Computed values

We ran HSE on MoVTe4 (P-3m1) (-1% biaxial strain in the (0001) plane) and found that its highest spin moment of any atom is 1.423 μ_B.
We ran LDA+U on KGeVCl6 (C2, No. 5) (AFM ↑↓↑↓) and found that its highest spin moment of any atom is 1.994 μ_B.
When In2Ga2ZnCuO8 (Pm, No. 6) (+2% strain applied along the [010] axis) is calculated with HSE, the highest spin moment of any atom is 0.770 μ_B.
We ran optPBE-vdW on Sr2CoN2O8 (C2/m, No. 12) and found that its highest spin moment of any atom is 2.516 μ_B.
We ran r²SCAN on SrOsF6 (R-3m, No. 166) and found that its highest spin moment of any atom is 1.202 μ_B.
We ran r2SCAN+rVV10 on CoGe2F6 (P-1) and found that its highest spin moment of any atom is 2.768 μ_B.
When NaAgMnH6 (F-43m) is calculated with rSCAN, the highest spin moment of any atom is 2.938 μ_B.
When chromic phosphate (Cmcm, No. 63) (15 GPa) is calculated with revTPSS, the highest spin moment of any atom is 2.796 μ_B. Measurements on CrPO4 (β, CrVO4 type, Cmcm) at ambient pressure find an ordered moment of 2.5 μB (for Cr, neutron diffraction).
When GdBiSO2 (Cm, No. 8) is calculated with GGA-PBEsol, the highest spin moment of any atom is 6.770 μ_B.
When ZnNi2Br6 (P-31m, No. 162) (lattice fixed to that of CdNi2Br6) is calculated with HSE, the highest spin moment of any atom is 1.643 μ_B.
When CrFCl2 (Immm) (+1% biaxial strain in the (001) plane) is calculated with vdW-DF-C09, the highest spin moment of any atom is 2.868 μ_B, the ΔE vs. the undeformed cell is 2.060 meV atom⁻¹ and the average of the two in-plane principal stresses (tension taken as positive) is 1.841 GPa.
When Rb2MnCl4 (I4/mmm) is calculated with GGA-PBEsol, the highest spin moment of any atom is 4.424 μ_B, the E_MCA (positive: easy axis, negative: easy plane) is -0.004 meV atom⁻¹, the magneto-crystalline anisotropy energy (MAE) per volume (positive values favour an easy axis) is -0.024 MJ/m³ and the orbital magnetic moment of the most magnetic element is 0.002 μ_B. Experimentally, it has an ordered moment of 4.4 μB (tetragonal, for Mn, 4.2 K).